compound  functional  ΔE relative to P31c [meV per atom]
willemite-II silicon nitride  PET-OMat-S+D3(BJ) (machine-learned potential)  71.42